formula	space group	system	theory	remark	result
rhombohedral yttrium oxide fluoride	R-3m	As replacing O	DD-RSH-CAM	the host's gap may be too wide; this method missed its lab check	(3+/5+) defect level above the top of the valence band 4.02 eV; (3+/5+) defect level below the bottom of the conduction band 4.51 eV; (1+/3+) defect level above the top of the valence band 4.32 eV; (1+/3+) defect level below the bottom of the conduction band 4.21 eV
orthorhombic tritantalum pentanitride	-	Au replacing Ta, 8f site, 6-fold N coordination, ⟨d⟩ = 2.09 Å	DD-RSH-CAM	spin-orbit coupling matters here, and is left out; less sure for a partly filled d or f shell	(2-/0) defect level above the top of the valence band 1.21 eV; (2-/0) defect level below the bottom of the conduction band 1.10 eV; (4-/2-) defect level above the top of the valence band 1.51 eV; (4-/2-) defect level below the bottom of the conduction band 0.80 eV
cubic scandium sesquioxide	Ia-3	C replacing O	DD-RSH-CAM	an unsure finite-size correction; the host's gap may be too wide	(4+/6+) defect level above the top of the valence band 2.78 eV; (4+/6+) defect level below the bottom of the conduction band 4.50 eV
rutile tin(IV) oxide	P4$_2$/mnm	Mo replacing Sn, overall spin moment 0 μB when the defect charge is +2, 1 μB when it is +1	HSE06 hybrid DFT	-	(1+/2+) defect level above the top of the valence band 1.22 eV; (1+/2+) defect level below the bottom of the conduction band 1.64 eV
IGZO (ZnInGaO$_4$)	R3m	P replacing O, Wyckoff 3a site, 3-fold coordinated by Ga, mean neighbour distance 1.91 Å	r2SCAN with HSE06 band edges	an unsure finite-size correction; the host's gap may be too narrow; the carriers probably lie mostly on the host's atoms; this method missed its lab check	(5+/7+) defect level above the top of the valence band 0.91 eV; (5+/7+) defect level below the bottom of the conduction band 2.12 eV
B-Nb2O5	C2/c	interstitial Cu	HSE06 hybrid DFT	a lower state may be missing; a less sure level; less sure for a partly filled d or f shell; a charge may not be stable; the carriers may be the host's own; the host's gap is unsure; this method missed its lab check	(3+/4+) defect level above the top of the valence band 0.16 eV
Al1 Ga3 P4	P-43m	W at an interstitial site, chemically ordered alloy	DD-RSH-CAM	a lower state may be missing; spin-orbit coupling matters here, and is left out; less sure for a partly filled d or f shell; this method missed its lab check	(1+/2+) defect level above the top of the valence band 0.67 eV; (1+/2+) defect level below the bottom of the conduction band 1.70 eV; (0/1+) defect level above the top of the valence band 1.23 eV; donor ionization energy (0/1+) 1.14 eV
Nb interstitial impurity inside a free-standing trigonal-prismatic (2H) MoS$_2$ monolayer	-	-	r2SCAN+rVV10	the same atoms are lower as another defect; such values missed their lab check	(1+/2+) defect level above the top of the valence band -0.65 eV; (1+/2+) defect level below the bottom of the conduction band 2.42 eV; (+2/+1) charge transition level relative to the vacuum level -6.81 eV; (0/1+) defect level above the top of the valence band 0.20 eV; donor ionization energy (0/1+) 1.56 eV; (+1/0) charge transition level relative to the vacuum level -5.96 eV
an extra Pb atom in hydrogenated amorphous silicon nitride (SiN:H) with 20% H	-	mean over cells' lowest sites	PBEsol on r2SCAN geometries	not checked against measurements; the glass is a bond-switching model; the guest binds to a flaw of the glass in some cells; inside a band	(2+/4+) defect level above the top of the valence band -0.42 eV
w-aluminium nitride	-	Sc–vacancy defect pair (Sc$_{\mathrm{Al}}$–Va$_{\mathrm{Al}}$), lowest-energy configuration for each charge state	DD-r2SCAN	not checked against measurements	(2-/1-) defect level above the top of the valence band 3.00 eV; pressure coefficient of the (-1/-2) charge transition level with respect to the valence band edge 6 meV/GPa; pressure coefficient of E$_C$ − ε(-1/-2) 38 meV/GPa
hafnon (hafnium(IV) silicate)	-	Fe at an interstitial site	r2SCAN with HSE06 band edges	a lower state may be missing; less sure for a partly filled d or f shell; a charge may not be stable; an unsure finite-size correction; the carriers may be the host's own; the host's gap may be too narrow	(3+/4+) defect level above the top of the valence band 0.30 eV; (3+/4+) defect level below the bottom of the conduction band 6.95 eV
2H-MoTe2	P63/mmc	Bi on Mo's site	r2SCAN+rVV10 with HSE06 band edges	spin-orbit coupling matters here, and is left out; a charge may not be stable; this method missed its lab check	(0/1+) defect level above the top of the valence band 0.40 eV; donor ionization energy (0/1+) 0.79 eV; acceptor ionization energy (1-/0) 0.60 eV; (1-/0) defect level below the bottom of the conduction band 0.59 eV; (2-/1-) defect level above the top of the valence band 0.92 eV; (2-/1-) defect level below the bottom of the conduction band 0.27 eV
hexagonal La2O3	P-3m1	Bi on La's site, net spin 0 μB at charge +2 and 1 μB at charge +1	DD-r2SCAN	one charge is never the lowest (negative U)	(1+/2+) defect level above the top of the valence band 2.29 eV; (1+/2+) defect level below the bottom of the conduction band 3.75 eV
α-Al2O3	R-3c	As on Al's site, net spin 1 μB at charge -3 and 0 μB at charge -4, in a metastable form at charge -3	DD-r2SCAN	one charge is never the lowest (negative U); an unsure charge correction	(4-/3-) defect level above the top of the valence band 7.70 eV; (4-/3-) defect level below the bottom of the conduction band 2.44 eV
Bi3 Sb1 Te6	R-3m	Br replacing Te, alloy with ordered site occupancy, 3a crystallographic site with 6 adjacent bismuth atoms, 3.26 Å away on average	DD-RSH-CAM + a hydrogenic model with r2SCAN's band mass	spin-orbit coupling matters here, and is left out; this method missed its lab check	(0/1+) defect level above the top of the valence band 0.56 eV; donor ionization energy (0/1+) 0.00 eV
single interstitial Ir atom in a-La$_2$Hf$_2$O$_7$	-	mean over the most stable site of each cell	r2SCAN meta-GGA	not checked against measurements; a learned potential made the glass	(2+/3+) defect level above the top of the valence band 1.27 eV; (1+/2+) defect level above the top of the valence band 1.57 eV; (1-/1+) defect level above the top of the valence band 2.36 eV
hafnium zirconate (HfZrO$_4$)	P2$_1$	Fe at an interstitial site, chemically ordered alloy	HSE06 hybrid DFT	a lower state may be missing; less sure for a partly filled d or f shell; the host's gap may be too narrow; this method missed its lab check	(3+/4+) defect level above the top of the valence band 1.16 eV; (3+/4+) defect level below the bottom of the conduction band 4.57 eV; (2+/3+) defect level above the top of the valence band 2.04 eV; (2+/3+) defect level below the bottom of the conduction band 3.70 eV; (1+/2+) defect level above the top of the valence band 3.21 eV; (1+/2+) defect level below the bottom of the conduction band 2.53 eV
PbZrO3	Pbam	Bi on Pb's site, on the 4h site with 8 O neighbours at a mean 2.73 Å	r2SCAN with HSE06 band edges	spin-orbit coupling matters here, and is left out; the carriers may be the host's own; a charge may not be stable; the host's gap is unsure; the carriers probably lie mostly on the host's atoms; this method missed its lab check	(1+/3+) defect level above the top of the valence band 0.30 eV; (1+/3+) defect level below the bottom of the conduction band 3.55 eV
stibnite diantimony trisulfide	-	Na replacing Sb, Wyckoff 4c, CN = 6 (S), d$_{avg}$ = 2.84 Å	DD-RSH-CAM	a lower state may be missing	(2-/0) defect level above the top of the valence band 0.58 eV; (2-/0) defect level below the bottom of the conduction band 1.23 eV
Ge interstitial defect in hydrogenated amorphous silicon nitride with excess Si (SiN:H, 13 at.% H)	-	mean over the most stable site of each cell	HSE06 on r2SCAN geometries	not checked against measurements; the glass is a bond-switching model	(0/2+) defect level above the top of the valence band 0.49 eV
orthorhombic diantimony triselenide	-	C at an interstitial site	HSE06 hybrid DFT	a lower state may be missing; this method missed its lab check	(2+/4+) defect level above the top of the valence band 0.33 eV; (2+/4+) defect level below the bottom of the conduction band 1.11 eV; (2-/2+) defect level above the top of the valence band 0.70 eV; (2-/2+) defect level below the bottom of the conduction band 0.74 eV
zinc-blende ZnS	F-43m	Pt at an interstitial site	r2SCAN with HSE06 band edges	a lower state may be missing; spin-orbit coupling matters here, and is left out; less sure for a partly filled d or f shell; the host's gap may be too narrow	(1+/2+) defect level above the top of the valence band 0.36 eV; (1+/2+) defect level below the bottom of the conduction band 3.02 eV; (0/1+) defect level above the top of the valence band 0.86 eV; donor ionization energy (0/1+) 2.51 eV
wurtzite beryllium monoxide	P6$_3$mc	Er replacing Be	r2SCAN with HSE06 band edges	the host's gap may be too narrow; this method missed its lab check; 4f levels left out	acceptor ionization energy (1-/0) 8.27 eV; (1-/0) defect level below the bottom of the conduction band 1.29 eV
tellurobismuthite (dibismuth tritelluride)	-	Re replacing Bi	DD-RSH-CAM	spin-orbit coupling matters here, and is left out; less sure for a partly filled d or f shell; this method missed its lab check	(0/1+) defect level above the top of the valence band 0.61 eV; donor ionization energy (0/1+) 0.09 eV
luzonite-type Ga$_3$AlAs$_4$	-	C replacing Al, chemically ordered alloy	r2SCAN with HSE06 band edges	a charge may not be stable; this method missed its lab check	(0/1+) defect level above the top of the valence band 1.16 eV; donor ionization energy (0/1+) 0.52 eV; acceptor ionization energy (1-/0) 1.33 eV; (1-/0) defect level below the bottom of the conduction band 0.34 eV
rhombohedral barium metatitanate	-	Pd at an interstitial site	DD-RSH-CAM	a lower state may be missing; less sure for a partly filled d or f shell; a charge may not be stable; this method missed its lab check	(1+/2+) defect level above the top of the valence band 3.54 eV; (1+/2+) defect level below the bottom of the conduction band 1.65 eV; (0/1+) defect level above the top of the valence band 3.66 eV; donor ionization energy (0/1+) 1.53 eV
zirconium(IV) silicate (ZrSiO$_4$)	I4$_1$/amd	In replacing Si	G0W0@r2SCAN + r2SCAN relaxation energies	the carriers may be the host's own; a charge may not be stable; the host's gap may be too narrow; the carriers probably lie mostly on the host's atoms; not converged with the cell's size; not checked against measurements	(2+/3+) defect level above the top of the valence band 0.59 eV
single Ir impurity atom in densified SiO$_2$ glass	-	mean over the most stable site of each cell	r2SCAN+rVV10 on r2SCAN geometries	not checked against measurements; the glass is a bond-switching model	(2+/3+) defect level above the top of the valence band 0.11 eV; (1+/2+) defect level above the top of the valence band 1.66 eV; (0/1+) defect level above the top of the valence band 2.30 eV; acceptor ionization energy (1-/0) 3.93 eV
alpha-quartz silicon(IV) oxide	-	Zr–Zr defect pair (Zr$_{\mathrm{Si}}$–Zr$_{\mathrm{Si}}$), M$_{tot}$ = 0 μ_B at q = 0, M$_{tot}$ = 1 μ_B at q = -1, metastable state at q = 0	r2SCAN meta-GGA	the same atoms are lower as another defect; the pair isn't bound at some charges; this method missed its lab check	acceptor ionization energy (1-/0) 5.94 eV; (1-/0) defect level below the bottom of the conduction band 0.67 eV
zinc-blende GaAs	F-43m	As on Ga's site next to interstitial H, net spin 0 μB at charge +1 and 1 μB at charge 0, in a metastable form at charge +1	HSE06 hybrid DFT	one charge is never the lowest (negative U)	(0/1+) defect level above the top of the valence band 0.65 eV; donor ionization energy (0/1+) 0.70 eV
zinc-blende gallium(III) antimonide	F-43m	Sr replacing Ga	G0W0@r2SCAN + r2SCAN+rVV10 relaxation energies	an unsure finite-size correction; not converged with the cell's size; spin-orbit coupling matters here, and is left out; a charge may not be stable; not checked against measurements	(0/1+) defect level above the top of the valence band 0.19 eV
sinoite (disilicon dinitride oxide)	-	oxygen–silicon divacancy (Va$_{\mathrm{O}}$–Va$_{\mathrm{Si}}$), lowest-energy configuration for each charge state	r2SCAN meta-GGA	the spin is unsure; not checked against measurements	acceptor ionization energy (1-/0) 1.72 eV; pressure coefficient of the (0/-1) charge transition level with respect to the valence band edge 26 meV/GPa; pressure coefficient of E$_C$ − ε(0/-1) 40 meV/GPa